Simulation summary

At the TM level, aluminum incorporated on the silicon sublattice (AlSi) (site 2 of 2) in W₂TiSi₂C₅ (space group No. 156) (1-in-8 replacement) (remark: doubtful: it includes the strain energy of another functional's geometry) shows a substitution energy E_sub of 0.0 eV. According to MS-PBEl, phosphorus incorporated on the sulfur sublattice (PS) (next to 1 Cu, 1 Hf and 2 Sc) in scandium copper hafnium sulfide (ScCuHfS₄) (space group No. 74) (1-in-16 replacement) (remark: doubtful: it includes the strain energy of another functional's geometry) has a substitution energy E_sub of 2.4 eV. At the r2SCAN+D3(BJ)+SOC level, Sb substituting for Cu (site 1 of 2) in kesterite Cu2ZnSnSe4 (space group I-4) (1 in 8) (remark: doubtful: it includes the strain energy of another functional's geometry) shows a substitution energy E_sub of 2.9 eV. According to GGA-PBEsol, cadmium incorporated on the magnesium sublattice (CdMg) in Mg-Ta-Pd compound Mg₂TaPd₉ (space group No. 123) (1-in-8 replacement) has a substitution energy E_sub of 0.8 eV. According to HSE06+D3(BJ), yttrium incorporated on the hafnium sublattice (YHf) in hafnium selenide (HfSe₃) (space group No. 11) (1-in-8 replacement) has a substitution energy E_sub of 0.0 eV. At the optB88-vdW level, selenium incorporated on the oxygen sublattice (SeO) (site 1 of 4) in gallium niobium oxide (GaNbO₄) (space group No. 12) (1-in-24 replacement) (remark: doubtful: it includes the strain energy of another functional's geometry) shows a substitution energy E_sub of 5.0 eV. According to vdW-DF, substitutional bismuth (BiGe) (site 1 of 2) in Ge-III (1-in-48 replacement) (remark: doubtful: it includes the strain energy of another functional's geometry) has a substitution energy E_sub of 0.8 eV. According to HSE06, tin incorporated on the aluminum sublattice (SnAl) in yttrium aluminum nitride (YAlN₂) (space group No. 115) (1-in-8 replacement) (remark: doubtful: it includes the strain energy of another functional's geometry) has a substitution energy E_sub of 3.6 eV. According to r2SCAN+SOC, Pd substituting for Pt in Pt2CuIn4 (space group R-3m) (1 in 8) has a substitution energy E_sub of 0.3 eV. At the PET-OMat-S (machine-learned potential) level, V substituting for Mo in A15 Mo3Pt (space group Pm-3n) (1 in 24) shows a substitution energy E_sub of -0.4 eV. At the r2SCAN+rVV10 level, Bi substituting for Sn in SnTiO3 (space group P-1) (1 in 6) shows a substitution energy E_sub of 1.7 eV. At the HSE06 level, tantalum incorporated on the bismuth sublattice (TaBi) in rhombohedral Bi₂Te₃ (space group No. 166) (1-in-14 replacement) (remark: doubtful: it includes the strain energy of another functional's geometry) shows a substitution energy E_sub of 0.8 eV. According to r²SCAN, hafnium incorporated on the titanium sublattice (Hf_{Ti}) in Ti-V-Ru compound TiVRu (space group No. 107) (1-in-9 replacement) has a substitution energy E_sub of 0.5 eV. According to r²SCAN, bismuth incorporated on the arsenic sublattice (BiAs) in a sheet of Ni₅AsTe₂ (1-in-4 replacement) (remark: doubtful: the reference from which the result counts may be unsound) has a substitution energy E_sub of 0.7 eV. At the LDA level, vanadium incorporated on the titanium sublattice (site 2 of 2) in Ca-Ti-Bi compound CaTi₃Bi₄ (space group No. 69) (1-in-12 replacement) (remark: doubtful: it includes the strain energy of another functional's geometry) shows a substitution energy E_sub of 1.0 eV. At the LDA level, selenium incorporated on the arsenic sublattice (SeAs) in InB₂P₂As (space group No. 156) (1-in-4 replacement) (remark: doubtful: it includes the strain energy of another functional's geometry) shows a substitution energy E_sub of 1.1 eV. According to HSE06, zirconium incorporated on the yttrium sublattice (ZrY) in YScCS (space group No. 160) (1-in-13 replacement) (remark: doubtful: it includes the strain energy of another functional's geometry) has a substitution energy E_sub of -0.5 eV. According to GGA-PBEsol, thallium incorporated on the indium sublattice (TlIn) (site 2 of 2) in gadolinium indium oxide (Gd₃InO₆) (space group No. 148) (1-in-4 replacement) has a substitution energy E_sub of 2.4 eV. At the r2SCAN+rVV10 level, selenium incorporated on the antimony sublattice (SeSb) in sodium mercury lead antimonide (NaHgPbSb) (space group No. 216) (1-in-8 replacement) shows a substitution energy E_sub of -0.6 eV. At the LDA level, copper incorporated on the germanium sublattice (CuGe) in chalcopyrite MgGeAs₂ (1-in-10 replacement) (remark: doubtful: it includes the strain energy of another functional's geometry) shows a substitution energy E_sub of 2.1 eV. At the HSE06 level, zinc incorporated on the palladium sublattice (ZnPd) (12-fold site) in palladium indium germanide (Pd₅InGe) (space group No. 123) (1-in-20 replacement) shows a substitution energy E_sub of -0.1 eV. At the r2SCAN+rVV10 level, lead incorporated on the indium sublattice (PbIn) in ordered In₀.₂₅Ga₀.₇₅As (space group No. 156) (1-in-4 replacement) (remark: doubtful: it includes the strain energy of another functional's geometry) shows a substitution energy E_sub of 1.6 eV. At the r²SCAN level, potassium incorporated on the calcium sublattice (KCa) in calcium bismuth oxide (Ca₄Bi₆O₁₃) (space group No. 6) (1-in-8 replacement) shows a substitution energy E_sub of 4.6 eV. At the HSE06 level, Mg substituting for Fe in D019 Fe3Ga (space group P63/mmc) (1 in 18) (remark: doubtful: it includes the strain energy of another functional's geometry) shows a substitution energy E_sub of 0.4 eV.